Simulation summary

beta-Ga2O3 in C2/m, interstitial C, net spin 0 μB at charge +4 and 1 μB at charge +3
functional: r2SCAN
remark: one charge is never the lowest (negative U); such values missed their lab check
relaxation energy (charge +4, from the geometry of charge +3): 2.09 eV
Huang Rhys factor (charge +4, from the geometry of charge +3): 45
effective phonon energy (charge +4, along the +4/+3 configuration coordinate): 43 meV
effective phonon energy (charge +3, along the +4/+3 configuration coordinate): 46 meV

amorphous Si₃N₄ with surface densities of 4.3 NH₂ and 4.3 NH per nm², Mo(CO)6 adsorbed on a full inhibitor layer of butanoic acid (bound by nPrCOOH + NH2* → C4H7O2* + NH3; 4.3 per nm²), less one molecule per cell,, supercell area of 1.16 nm²
functional: rev-vdW-DF2//r2SCAN+rVV10
remark: not checked against measurements; one patch of a glass that a learned potential made; the slab has a lower form
molecular adsorption energy (negative if bound): -0.54 eV